DFT results

PdAuAgCu (P4mm) by DFT-HSE06 → density of states within about 0.2 eV of the Fermi energy 0.216 states/eV per atom, avg. Fermi velocity v_F 11.36 10⁵ m/s, shear modulus (VRH average) 35.92 GPa, Young's modulus (Voigt–Reuss–Hill average) 98.67 GPa, elastic stiffness coefficient c11 176.4 GPa, elastic stiffness coefficient c12 89.96 GPa
LaTi3 (P-6m2) by DFT-HSE06 → density of states within about 0.2 eV of the Fermi energy 0.828 states/eV per atom
Sc₂NiTl (P4/mmm, tetragonal) by AM05 → density of states within about 0.2 eV of the Fermi energy 0.635 states/eV per atom, avg. Fermi velocity v_F 4.456 10⁵ m/s
Ti₃Cu₄Sn₂ (P6̄2m, hexagonal) by DFT-PBEsol → density of states within about 0.2 eV of the Fermi energy 0.572 states/eV per atom, shear modulus (VRH average) 60.43 GPa, Young's modulus (Voigt–Reuss–Hill average) 157.3 GPa, elastic stiffness coefficient c11 204.8 GPa, elastic stiffness coefficient c12 95.16 GPa, elastic stiffness coefficient c13 100.0 GPa
NbS₂ (niobium disulphide) (P4₂/mnm, tetragonal), at 2.5 GPa by BLYP → density of states within about 0.2 eV of the Fermi energy 0.600 states/eV per atom
ordered Sn₀.₂Ge₀.₈ (R3m, rhombohedral), at 1.5 GPa by BLYP → density of states within about 0.2 eV of the Fermi energy 0.080 states/eV per atom
LiCaRuGa₃ (R3m, rhombohedral) by r²SCAN+SOC → density of states within about 0.2 eV of the Fermi energy 0.577 states/eV per atom
Sr₂Au₂ZnSi₅ (Amm2, orthorhombic) by DFT (LDA) → density of states within about 0.2 eV of the Fermi energy 0.357 states/eV per atom
Nb3Ru4Al (I4/mmm) by DFT-HSE06 → density of states within about 0.2 eV of the Fermi energy 0.510 states/eV per atom
Ge₂PtS₂Te (P3m1, trigonal) by HSEsol+SOC → density of states within about 0.2 eV of the Fermi energy 0.501 states/eV per atom
W₂CSe₂ (R3̄m, rhombohedral) by HSE12s → density of states within about 0.2 eV of the Fermi energy 0.260 states/eV per atom
BaAuPb₃ (I4mm, tetragonal), cell parameters taken from BaAuIn₃ by DFT (LDA) → density of states within about 0.2 eV of the Fermi energy 0.418 states/eV per atom
CoPt₈ (I4/mmm, tetragonal), +1.5% biaxial (001) strain at constant perpendicular cell length by r²SCAN+rVV10 → density of states within about 0.2 eV of the Fermi energy 1.053 states/eV per atom, spin polarisation in the vicinity of the Fermi level -17.14 %, max. atomic spin moment m_s 2.362 Bohr magnetons, energy difference ΔE with respect to the unstrained lattice 11.48 meV/atom, ⟨σ_∥⟩ (tension positive) 7.936 GPa
Mg₅PdAl (P4/mmm, tetragonal), cell parameters taken from Mg₅PdIn by DFT-PBEsol → density of states within about 0.2 eV of the Fermi energy 0.345 states/eV per atom
TiNiAgAl (F4̄3m, cubic), at 8 GPa by DFT-PBEsol → density of states within about 0.2 eV of the Fermi energy 0.530 states/eV per atom, avg. Fermi velocity v_F 3.338 10⁵ m/s
Ca₂SiAl (Cmcm, orthorhombic), cell parameters taken from Ca₂GaAl by DFT (LDA) → density of states within about 0.2 eV of the Fermi energy 0.548 states/eV per atom
WMoRu (P4/nmm, tetragonal), cell parameters taken from NbMoRu by HSE12s → density of states within about 0.2 eV of the Fermi energy 0.432 states/eV per atom
PtCd₅ (P6̄2m, hexagonal), cell parameters taken from PtAg₅ by DFT-HSE06 → density of states within about 0.2 eV of the Fermi energy 0.227 states/eV per atom
AuPd₂ (I4/mmm, tetragonal) by DFT (LDA) → density of states within about 0.2 eV of the Fermi energy 1.350 states/eV per atom, avg. Fermi velocity v_F 3.028 10⁵ m/s
MgZrIrMn (F-43m) by rMGGAC → density of states within about 0.2 eV of the Fermi energy 0.294 states/eV per atom, avg. Fermi velocity v_F 4.727 10⁵ m/s, spin polarisation in the vicinity of the Fermi level 97.43 %, max. atomic spin moment m_s 4.096 Bohr magnetons
Y4SbS3 (I4/mmm) by AM05 (remark: doubtful: the average over energy may be far from the value at the Fermi level itself, and can even change the other way) → density of states within about 0.2 eV of the Fermi energy 0.430 states/eV per atom
ZrNbGaC (P6₃mc, hexagonal) by r²SCAN-L → density of states within about 0.2 eV of the Fermi energy 0.308 states/eV per atom
YZnSn₂ (P4/nmm, tetragonal), biaxial ε_∥ = +1%, (001) plane by rev-vdW-DF2 → density of states within about 0.2 eV of the Fermi energy 0.437 states/eV per atom, energy difference ΔE with respect to the unstrained lattice 1.802 meV/atom, ⟨σ_∥⟩ (tension positive) 1.264 GPa
Co₃PtN (Pm3̄m, cubic), biaxial ε_∥ = -2%, (001) plane by vdW-DF-cx → density of states within about 0.2 eV of the Fermi energy 1.115 states/eV per atom, spin polarisation in the vicinity of the Fermi level -58.60 %, max. atomic spin moment m_s 1.517 Bohr magnetons